DFT results

(11-20)-oriented IrNiPd2Si2 surface in P3m1, no. 156, film thickness 4.0 Å by PBEsol → density of states within about 0.2 eV of the Fermi level 0.737 states/eV per atom
C7Si6Ti in R3m, no. 160, aluminum-for-silicon substitution (site 6 of 6), 16.7% Al substitution by r2SCAN+rVV10 (remark: doubtful) → net spin moment of the cell 0.305 μB, largest spin moment on one atom 0.149 μB
(010)-oriented MnP-type palladium monosilicide surface in Pnma, no. 62, film thickness 8.7 Å by PBE → mean distance to the nearest neighbour 2.410 Å, distance between the film's outermost nuclei 6.654 Å, shortest distance between two atoms 2.374 Å
(110)-oriented Hf2NiRu surface in P4/mmm, no. 123, film thickness 6.8 Å by PBE → density of states within about 0.2 eV of the Fermi level 0.760 states/eV per atom
NiPtZn2 in Pmmm, no. 47 by vdW-DF-cx (remark: doubtful: it includes the strain energy of another functional's geometry) → formation energy -0.44 eV/atom
Li2ScAg2 in C2/m by PBE → density of states within about 0.2 eV of the Fermi level 0.455 states/eV per atom
Ca4P2O in I4/mmm by r2SCAN → volume 21.6 Å³/atom
(010)-oriented GeN4Si2 surface in P21/m, no. 11, film thickness 7.4 Å by HSE06@PBE → calculated smallest direct gap 2.338 eV
(11-20)-oriented BiCdSbSn surface in R3m, no. 160, film thickness 9.4 Å by PET-MAD-S 1.6 (machine-learned potential) → surface energy 0.42 J/m2
cadmium bromide (CdBr2), indium-for-cadmium substitution in a sheet, 1-in-12 replacement by r2SCAN → lattice constant a 4.028 Å, height between the outermost atoms 3.195 Å, mean distance from the doped site to its 6 nearest neighbours 2.911 Å, change in area per atom 0.818 %
Br2F8KNa in I422, no. 97, neutral lithium interstitial, 24-atom host supercell by PBE → net spin moment of the cell 1 μB, largest spin moment on one atom 0.436 μB
BaGaPtZn in R3m, no. 160 by PBEsol → density of states within about 0.2 eV of the Fermi level 0.505 states/eV per atom, mean Fermi velocity 5.303 10⁵ m/s
Zr3Al in P63/mmc, (0001) surface, 7.5 Å film by optB86b-vdW (remark: doubtful: it includes the strain energy of another functional's geometry) → surface energy 1.95 J/m2
CdSnAsP in Cc by WC → calculated band gap 0.00 eV
Sn4SSe2Te in Pm by rev-vdW-DF2 → hole mass (harmonic mean over directions) 0.259 m_e
BiGeSbSe4 in R3m, no. 160 by rev-vdW-DF2 → lattice constant a 4.061 Å, lattice constant c 39.15 Å
Cd3SSe2 in Cc, no. 9 by r2SCANh (remark: doubtful: it includes the strain energy of another functional's geometry) → energy of mixing from CdSe and CdS in the F-43m structure 2.719 meV/atom
C3Si7Sn2 in Cm, no. 8 by LDA (remark: doubtful: it includes the strain energy of another functional's geometry) → formation energy 0.41 eV/atom
TiCoGe in P-62m by PBEsol → formation energy -0.67 eV/atom
In4SSe2Te, 2D sheet by PBE → lattice constant a 4.099 Å, mean distance to the nearest neighbour 2.655 Å, height between the outermost atoms 5.612 Å, mean distance from S to its 3 nearest neighbours 2.569 Å, mean distance from Te to its 3 nearest neighbours 2.842 Å
wurtzite HgTe in P63mc, (11-20) surface, 6.9 Å film by PBEsol → mean distance to the nearest neighbour 2.765 Å, distance between the film's outermost nuclei 4.940 Å, shortest distance between two atoms 2.747 Å
CoNi2PtSi4 in Pm, no. 6, gallium-for-silicon substitution (site 2 of 4), 12.5% Ga substitution by r2SCAN → density of states within about 0.4 eV of the Fermi level 0.280 states/eV per atom
LiTaO3 in C2/m by SevenNet-0 (machine-learned potential) → formation energy -2.69 eV/atom; vs experiment: LiTaO3 (hexagonal, R3c): formation enthalpy -1419.2 kJ/mol (298 K)
Al2As4Ga3P in R3m, no. 160 by SevenNet-l3i5 (machine-learned potential) → formation energy -0.43 eV/atom
cubic niobium carbide, chlorine-for-carbon substitution, 12.5% Cl substitution by LDA → density of states within about 0.4 eV of the Fermi level 0.452 states/eV per atom
Na9PSb2 in Immm, no. 71 by PBEsol → transverse speed of sound in a polycrystal 2.212 km/s, elastic Debye temperature 253.0 K
hcp copper, with -1.2% equibiaxial strain applied parallel to (0001) by PBEsol → lattice constant a 2.501 Å, lattice constant c 4.169 Å
Fe2As in P4/nmm, (100) surface, 7.1 Å film by MACE-MPA-0 (machine-learned potential) → surface energy 1.20 J/m2
(010)-oriented Pt3Se2Te4 surface in Cm, no. 8, film thickness 6.0 Å by SevenNet-l3i5 (machine-learned potential) → surface energy 0.55 J/m2
Co2AgCu2 in C2/m, (001) surface, 4.3 Å film by PBEsol → calculated band gap 0.00 eV
orthorhombic chromium(II) iodide, 2D sheet, 1-layer by PBE+D3(BJ) → net magnetic moment 1.33 μB/atom
PtSeTe in P3m1, no. 156, aluminum-for-platinum substitution, 1-in-9 replacement by PBE+D3(BJ) → substitution energy -0.18 eV